First-principles data

* NaCaErF6 (No. 143): r²SCAN crystal density 5.35 g/cm³, energy relative to the most stable decomposition products -6 meV/atom
* Pt/Co/Ru(0001) at +1.5% strain, 25 °C, 1 Pa: RPBE minimum energy change for swapping with a second-layer atom 0.45 eV, O + H reaction barrier 0.57 eV, OH + H activation energy (Ea) 0.20 eV
* Ni3ZnN (Pm-3m): r²SCAN formation enthalpy -0.17 eV/atom
* Ca3(CN2)S2 (No. 12): r²SCAN formation enthalpy -1.71 eV/atom